First-principles data

r²SCAN gives ZrScCu2Si2 (Pmn21) (2 + 2 superlattice) an average distance from Sc to its 16 nearest neighbors of 3.037 Å.